DFT results

Compound  Space group  Functional  Result
CrPSeS3  C2/m  r2SCAN+rVV10  second-order elastic constant C11 113 GPa; second-order elastic constant C12 34.3 GPa; second-order elastic constant C13 10.8 GPa; second-order elastic constant C22 75.9 GPa; second-order elastic constant C23 12.9 GPa; second-order elastic constant C33 28.2 GPa
Ba4AgIn2  I4/mmm  r2SCAN meta-GGA  average Ba Bader charge 1.06 e; average Ag Bader charge -1.23 e; average In Bader charge -1.51 e
C26H24N6O8  P-1  r2SCAN+rVV10  formation energy from the elements -0.20 eV per atom
Mo4AlS8  F-43m  HSE06 hybrid DFT  calculated Eg (direct) 1.11 eV